According to r2SCAN+D3(BJ), monoclinic Ti₂Br₄ICl (Pm, monoclinic) has a volume per atom of 29 Å3/atom. According to DFT (PBEsol), MnNi4Ge6 (I-42m) has a volume per atom of 15 Å3/atom.